Simulation summary

1. LaBi5O9 [Cm, No. 8], negative charge carriers (e⁻): HSE06 with spin–orbit coupling Seebeck coefficient α for a doping density of 1e+18/cm³ at 300 K -568 μV/K, Seebeck coefficient α for a doping density of 1e+19/cm³ at 300 K -370 μV/K, Seebeck coefficient α for a doping density of 1e+20/cm³ at 300 K -175 μV/K, Seebeck coefficient α for a doping density of 1e+21/cm³ at 300 K -34 μV/K